PBE predicts that B6Cr3Y4 (R-3m) has a largest spin moment on one atom of 2.000 μB.
LDA (VWN) gives B2Fe2Mg (I4/mmm) (remark: not the ground state) a density of states within about 0.2 eV of the Fermi level of 0.526 states/eV per atom, a spin polarisation near the Fermi level of -52.98 % and a largest spin moment on one atom of 1.192 μB.
PBEsol predicts that O6SnSr2Ti (Fm-3m) (biaxially strained by +2% in the (001) plane) has a volume of 12.9 Å³ per atom.
PET-OMat-S (machine-learned potential) predicts that Li2VCrO4 (C2/m) (-1.5% uniaxial strain along [001]) has an energy relative to the unstrained cell of 1.445 meV/atom and a uniaxial stress, positive in tension of -3.329 GPa.
AM05 predicts that O2Si (C2/c) ((010)-plane biaxial strain: +1.6%, cell clamped out of plane) has a mean electron effective mass of 0.57 electron masses. Experiment gives O2Si (amorphous) an electron mass of 0.5 m_e (film, tunnelling effective mass, thermally grown thin oxide, Fowler-Nordheim tunnelling).
PBE+D3(BJ) predicts that WS3 (P-421m) (at 2 GPa) has a change in volume of -12.66 %.
PBEsol predicts that a 2D sheet of Hf4S5Se3 (in-plane εxx = εyy = +1.2%) has an electron affinity of 5.19 eV.
CHGNet 0.3.0 (machine-learned potential) predicts that CdO4Se (Cmcm) (in the unit cell of MgSeO4) (remark: without LO-TO splitting) has a highest zone-center phonon frequency of 893 cm⁻¹.
PBE+D3(BJ) gives H2O (Cmc21) a formation energy of -1.08 eV per atom. Measurements on H2O (ice, P63/mmc) find a formation enthalpy of -292.72 kJ/mol (298 K).
PBEsol predicts that AlInO3 (C2/m) (remark: doubtful) has a hole mass (harmonic mean over directions) of 0.863 m_e.
LDA gives AgAuHgSe4Si (I-4) a volume of 24.4 Å³ per atom.
PET-OMat-S (machine-learned potential) predicts that Pb7SSe3Te3 (Cm) has a volume of 32.1 Å³ per atom.
LDA predicts that Cd6S3Se2Te (Cm) has a theoretical smallest direct gap of 0.235 eV.
PBEsol gives HfMoN2 (P-6m2) (+1% biaxial strain in the (0001) plane) a lattice constant a of 3.005 Å, a lattice constant c of 5.468 Å, a density of 11.74 g/cm³, a mean distance to the nearest neighbour of 2.188 Å, a shortest distance from Mo to its first shell of neighbours of 2.168 Å and a longest distance from Mo to its first shell of neighbours of 2.168 Å.
LDA gives Li7SbO6 (R3) (+3.6% shear strain between [1-100] and [11-20]) a theoretical smallest direct gap of 3.763 eV.
BLYP+D3 gives Al3As3InN (Cm) (biaxially strained by +2% in the (001) plane) a theoretical smallest direct gap of 0.650 eV.